Simulation summary

Compound  Symmetry  System  Functional  Calculated minimum vertical band gap [eV]
Ga3Al3NAs5  Pmm2  +0.8% biaxial strain in the (001) plane  DFT (PBE)  0.583
LuNbO4  P2/c, #13  -  HSE06@PBE  5.698